BaAgAsS3 (space group P21/c)
functional: r2SCAN+rVV10
bulk elastic modulus: 37 GPa

Ta2Ir2GaSb (space group I-42d)
functional: r2SCAN+rVV10
bulk elastic modulus: 207 GPa